{"compound": "MgTi2Au", "space_group": "No. 123", "method": "DFT-r2SCAN", "density [g/cc]": 7.46, "formation energy with respect to competing phases [meV per atom]": 113, "cohesive energy per atom [eV/atom]": 3.91, "total DOS at the Fermi energy [per eV per atom]": 0.71}
{"compound": "GaSb3O6", "space_group": "No. 2", "method": "r²SCAN+rVV10", "V/N [Å³ per atom]": 16.0}
{"compound": "Cu3FeRh4O9", "space_group": "No. 12", "method": "r²SCAN+U", "V/N [Å³ per atom]": 11.5}
{"compound": "BeAl2Ge2As4", "space_group": "No. 113", "method": "r²SCAN+rVV10", "density [g/cc]": 4.38, "formation energy with respect to competing phases [meV per atom]": 27, "cohesive energy per atom [eV/atom]": 3.88}
{"compound": "titanium(III) oxide", "space_group": "No. 71", "method": "r²SCAN+U", "formation energy [eV/atom]": -3.15, "observed": "Ti2O3 (corundum, R-3c): formation enthalpy = -367 kcal/mol"}
{"compound": "Ti3Ir8Ga", "space_group": "No. 123", "method": "DFT-r2SCAN", "bulk modulus B0 [GPa]": 296}
{"compound": "CuFeCrO3", "space_group": "P-1", "method": "r²SCAN+U", "remark": "the magnetic order is undecided", "highest magnetic moment on any atom [Bohr magnetons]": 3.93, "saturation magnetisation μ_0M_s [T]": 0.00, "magnitude of the spin polarisation of the Fermi-level density of states [%]": 0.00, "energy by which FM order is favored over the best competing order [meV per magnetic atom]": -104}
{"compound": "CuCoScF7", "space_group": "No. 2", "method": "r²SCAN+U", "highest magnetic moment on any atom [Bohr magnetons]": 2.61, "saturation magnetisation μ_0M_s [T]": 0.19, "energy by which FM order is favored over the best competing order [meV per magnetic atom]": -17}
{"compound": "ZrPt4Al", "space_group": "No. 139", "method": "the RPA on formation and cohesion (on r²SCAN's orbitals)", "remark": "from hcp Zr", "formation energy in the random phase approximation [eV/atom]": -1.09}
{"compound": "V2Ni", "space_group": "No. 139", "method": "DFT-r2SCAN", "net spin moment [μ_B/atom]": 0.00}
{"compound": "Sr2TmRuO6", "space_group": "No. 14", "method": "DFT-r2SCAN", "formation energy [eV/atom]": -2.78}
{"compound": "K2NaLiNb4O8", "space_group": "P-3m1", "method": "DFT-HSE06", "calculated Eg^SOC [eV]": 2.23}
{"compound": "NbAu7", "space_group": "No. 47", "method": "DFT-r2SCAN", "net spin moment [μ_B/atom]": 0.00}
{"compound": "CuFeHf2O6", "space_group": "P-31m", "method": "r²SCAN+U", "remark": "the magnetic order is undecided", "net spin moment [μ_B/atom]": 0.50}
{"compound": "Ru2Cu3", "space_group": "No. 71", "method": "DFT-r2SCAN", "formation energy [eV/atom]": 0.32}
{"compound": "Y2Pt3Si", "space_group": "No. 7", "method": "DFT-r2SCAN", "V/N [Å³ per atom]": 19.3}
{"compound": "V5Al2C3", "space_group": "No. 166", "method": "DFT-r2SCAN", "formation energy [eV/atom]": -0.60}
{"compound": "MgNi15Ge4", "space_group": "No. 123", "method": "DFT-r2SCAN", "density [g/cc]": 8.89, "formation energy with respect to competing phases [meV per atom]": 23, "cohesive energy per atom [eV/atom]": 4.55, "total DOS at the Fermi energy [per eV per atom]": 0.55}
{"compound": "Zr4NiSi4", "space_group": "No. 12", "method": "DFT-r2SCAN", "V/N [Å³ per atom]": 16.7}
{"compound": "LiCrTc2O6", "space_group": "No. 146", "method": "r²SCAN+U", "V/N [Å³ per atom]": 10.2}
{"compound": "LiSm2YTe5", "space_group": "No. 71", "method": "DFT-r2SCAN", "density [g/cc]": 4.97, "formation energy with respect to competing phases [meV per atom]": 222}
{"compound": "YPtGaO5", "space_group": "No. 55", "method": "r²SCAN+U", "V/N [Å³ per atom]": 11.6}
{"compound": "GdAlO2", "space_group": "No. 147", "method": "DFT-r2SCAN", "density [g/cc]": 7.19, "formation energy with respect to competing phases [meV per atom]": 94, "cohesive energy per atom [eV/atom]": 6.33, "total DOS at the Fermi energy [per eV per atom]": 0.09}
{"compound": "Mo3Mn2C", "space_group": "No. 213", "method": "DFT-r2SCAN", "bulk modulus B0 [GPa]": 212}
{"compound": "CaVN2", "space_group": "No. 166", "system": "double counting: fixed, bands: r2scan, kelvin: 600", "method": "r²SCAN+DMFT at 600 K with a fixed double counting", "proportion of states on the magnetic ions at the poorer edge of the DMFT band gap, defined as 0 if the gap is absent or set by a broad band [%]": 0.00}
{"compound": "Pd3InSi4", "space_group": "No. 166", "method": "DFT-r2SCAN", "net spin moment [μ_B/atom]": 0.00}
{"compound": "zircon dysprosium vanadate", "method": "the RPA on two polymorphs", "RPA correction to the energy difference E − E_start [meV per atom]": 0.0, "RPA relative energy (starting structure as zero) [meV per atom]": 0.0}
{"compound": "Li6SbN", "space_group": "No. 67", "method": "DFT-HSE06", "calculated direct gap Eg^dir [eV]": 0.46, "calculated Eg^SOC [eV]": 0.42}
{"compound": "Y3Co13Al2", "space_group": "No. 65", "method": "DFT-r2SCAN", "formation energy [eV/atom]": -0.19}
{"compound": "AgBe2AlS4", "space_group": "Pc", "method": "r²SCANh", "formation energy [eV/atom]": -1.05}
{"compound": "scandium(III) sulfide", "space_group": "No. 148", "system": "compare: structure", "method": "DFT-PBEsol", "V0 (PBEsol) [Å³ per atom]": 21.05, "E_f (PBEsol) [eV/atom]": -1.952, "observed": "Sc2S3 (Fddd): formation enthalpy = -1171.5 kJ/mol, or -2.4284 eV/atom (298 K)"}
{"compound": "CaHg3As6O18Br2", "space_group": "No. 2", "method": "r²SCAN+rVV10", "density [g/cc]": 5.95, "formation energy with respect to competing phases [meV per atom]": 17, "cohesive energy per atom [eV/atom]": 3.93}